compound; theory; remark; standard reduction potential E° versus the standard hydrogen electrode [V]
reduction of neutral [VOF2(H2O)3] to the monoanion [VF2(OH)2(H2O)2]⁻ in water; r²SCAN-D4/SMD//B3LYP-D4 with no outer waters and a literature proton hydration energy; "the same calculation in ωB97M-V/SMD missed its lab check; the method's mean absolute error on like measurements is 0.26 V"; -0.66